First-principles data

Sc₂AsSe (space group P4/mmm, tetragonal), As_Se (q = 0), 32-atom cell, from the pure elements / WC (remark: doubtful: it includes the strain energy of another functional's geometry) / E_f: 0.50 eV
NaSrRhF₆ (space group P312, trigonal), Oᵢ (q = 0), 27-atom cell, from the pure elements / DFT-PBEsol / E_f: 0.96 eV
Sr₆RhGa₂ (space group P31m, trigonal), V_Ga (q = 0), 27-atom cell, from the pure elements / BEEF-vdW (remark: doubtful: it includes the strain energy of another functional's geometry) / E_f: 1.25 eV
TaCoSi (space group Pnma, orthorhombic), Co_Ta (q = 0), 24-atom cell, from the pure elements / MACE-MPA-0 (machine-learned potential) / E_f: 1.85 eV